Simulation summary

crystal; case; theory; remark; result
polar orthorhombic (Pca21) HfO2 with Y on 3.12% of the cation sites and F on 1.56% of the anion sites; stress-free, one quasi-random Hf31YO63F cell, uniform polarization reversal with oxygen crossing the cation planes, through Pbcm; r2SCAN+rVV10; not checked against measurements; "switching barrier 164.2 meV per formula unit; energy of the reversed state relative to the start, with the dopants left in place -0.1 meV per formula unit; spontaneous polarization (half the charge switched along c) 67.1 μC/cm²"
first intermediate in the cleavage of the Ti–O bond of the TiO₂ cluster model Ti(OH)₂F-OTi(OH)₃ by HCl in aqueous solution; "3 further explicit waters, etchant at 1 mol/L, its parts already together, a path on which the metal first binds the new group; at this point: with the bond whole and a new group other than water on the metal"; B3LYP-D4/C-PCM; -; "Ti-O distance (bond to the leaving group) 1.787 Å; Ti-Cl distance (new bond) 2.382 Å; angle between the new bond and the bond to the leaving group 95 degrees"
H-containing amorphous SiBCN (8 at.% H, simulated as Si₂₈B₂₄N₅₄C₈H₁₀); reaction Si-N + H2 → Si-H + H-N of one molecule with one Si-N bond, one reaction site chosen for its low-lying saddle point, scissile bond 1.86 Å, target Si with a first shell of 3 N and 1 C, leaving N shared by 3 Si at 107° and 119° to the scissile bond; r2SCAN+rVV10; "this method missed its lab check on reaction energies; the glass is a bond-switching model; this glass's gap and easiest reactions may be those of defects"; reaction energy (from the free gas and the empty glass, negative if favourable) -0.71 eV
gallium-doped tetragonal ZrO₂ (space group P42/nmc) with Ga on 6.25% of its cation sites and compensating vacancies on 1.56% of its O sites; epitaxially strained to the (001) plane of the polar phase at -2% biaxial strain, in its own lowest-energy orientation, single Zr₃₀Ga₂O₆₃ SQS; r2SCAN+rVV10; -; "density 6.179 g/cm³; effective polar phonon frequency 253 cm-1"